When a (010) slab of NbW [Cmmm, orthorhombic] (4.5 Å film) is calculated with rMS-RPBEl, the density of states within about 0.2 eV of the Fermi level is 1.193 states/eV per atom.